Calculated properties

* bare (0001) surface of α-quartz SiO2, capped by siloxane (Si–O–Si) bridges, etch step (*O)2SiF2 + HF(g) + NH3(g) → (*O)SiF3 + *OH + NH3(g) (HF breaking the Si-O back bond, with NH3 as the proton's relay; once the site has reacted with 2 HF), 1.44 nm² cell: r2SCAN+rVV10 (remark: the saddle covers only a later part of the step) transition-state shift in the cell's outward dipole moment, referenced to the surface before the step 0.46 e Å